- RbKBa2Sb2 [P-6m2]: HSE06 calculated lowest direct band-gap energy E_dir 1.037 eV
- double perovskite Ba2InNbO6: HSE06 calculated lowest direct band-gap energy E_dir 5.270 eV
- M-carbon (C) [C2/m]: WC calculated lowest direct band-gap energy E_dir 4.286 eV [observed: C (diamond): smallest direct gap = 7.3 eV (E0' transition)]
- SnGe2SeTe2 [Cm], -0.75% uniaxial strain along [010]: LDA calculated lowest direct band-gap energy E_dir 0.307 eV
- CaBi2O6 [P-31m], +1% biaxial strain in the (10-10) plane: LDA calculated lowest direct band-gap energy E_dir 1.571 eV
- rhombohedral Br6 Na2 Pd1 [R-3], on the lattice of Na2PdCl6: rev-vdW-DF2 calculated lowest direct band-gap energy E_dir 1.060 eV
- rhombohedral Mg2 O6 Pb1 Zr1 [R3], +3% biaxial strain in the (0001) plane: RS-DDH calculated lowest direct band-gap energy E_dir 4.100 eV
- monoclinic Be1 Cd5 S5 Se1 [Cm]: HSE06@PBE calculated lowest direct band-gap energy E_dir 2.083 eV
- monoclinic Lu1 Nb1 S4 [C2/c]: PBEsol (remark: doubtful: the gap is so narrow that the bands may be crossed or inverted) calculated lowest direct band-gap energy E_dir 0.219 eV
- HfO3 [Cmcm]: DD-RSH-CAM calculated lowest direct band-gap energy E_dir 7.264 eV, median optical excitation energy 14.44 eV
- orthorhombic S1 Se1 Si1 [Pbcm], Pbcm order with 67% unlike pairs: rev-vdW-DF2 calculated lowest direct band-gap energy E_dir 2.116 eV
- triclinic C10H7N3 [P-1]: TASK calculated lowest direct band-gap energy E_dir 2.750 eV
- triclinic O11 P4 Ta2 [P-1]: HSE12s calculated lowest direct band-gap energy E_dir 3.379 eV
- Al2TeSe4 [C2/m]: SCAN calculated lowest direct band-gap energy E_dir 1.714 eV
- trigonal Al1 As2 In5 P4 [P3m1], +3% biaxial strain in the (11-20) plane: HSEsol calculated lowest direct band-gap energy E_dir 0.441 eV
- trigonal B1 Ga1 P2 [P3m1], +1.6% biaxial strain in the (11-20) plane, other dimensions held: HSE06 calculated lowest direct band-gap energy E_dir 1.253 eV
- orthorhombic Ga1 Pd2 Sb1 Ti2 [Ama2], at 2.5 GPa: HSE06 calculated lowest direct band-gap energy E_dir 0.911 eV
- monoclinic Br6 I3 Li1 Rb2 [C2/m]: CAM-B3LYP calculated lowest direct band-gap energy E_dir 5.888 eV
- Mg2AuAlTe4 [I-42m]: HSE06 calculated lowest direct band-gap energy E_dir 2.058 eV, hole eff. mass (directional harmonic avg.) 0.438 m0
- C4H5BrAtN3 [P-1]: HSE06+D3 calculated lowest direct band-gap energy E_dir 2.740 eV
- α-NbO2: MN12-SX calculated lowest direct band-gap energy E_dir 1.774 eV
- tetragonal Cd1 Mg3 O6 Sn2 [P4mm]: HSE06 calculated lowest direct band-gap energy E_dir 2.156 eV
- orthorhombic Au1 Ca1 La1 S1 Se2 [Cmcm], at 4 GPa: PBEsol calculated lowest direct band-gap energy E_dir 1.163 eV
- monoclinic Al5 As7 Ga3 P1 [Pm]: r2SCAN calculated lowest direct band-gap energy E_dir 1.507 eV
- trigonal Sb4 Si1 Te7 [P-3m1], +2.4% biaxial strain in the (0001) plane: HSE12s calculated lowest direct band-gap energy E_dir 0.376 eV
- InAlO3 [R3c], -3% biaxial strain in the (10-10) plane: GW (G0W0 from HSE06) calculated lowest direct band-gap energy E_dir 4.883 eV
- tetragonal Ag1 Al1 Mg2 Te4 [I-42m], -1.5% biaxial strain in the (100) plane: PBEsol calculated lowest direct band-gap energy E_dir 1.669 eV
- IBr3 [P-1], on the lattice of ICl3: r2SCAN+D3(BJ) calculated lowest direct band-gap energy E_dir 1.095 eV
- monoclinic Br4 Cl2 Cs1 Li1 Te1 [C2], at 4 GPa: optB88-vdW calculated lowest direct band-gap energy E_dir 2.410 eV
- Ga2AlPAs2 [P3m1]: mTASK calculated lowest direct band-gap energy E_dir 2.175 eV
- Ag2CdGeSe3Te [Cm], -0.5% uniaxial strain along [100]: HSE06 calculated lowest direct band-gap energy E_dir 0.768 eV, strain energy 0.126 meV per atom, uniaxial stress σ (positive in tension) -0.250 GPa
- Hf2N2O [C2/m]: PBEsol calculated lowest direct band-gap energy E_dir 2.212 eV